First-principles data

Task: estimate the hybrid DFT (HSE06) result for Ge_Al in Al2SiTe (I-42d, #122) (1 out of 16) (remark: doubtful).
Answer: calculated widest gap in the density of states around E_F 0.887 eV, total magnetization of the cell 0.500 μB and largest atomic spin magnetic moment 0.096 μB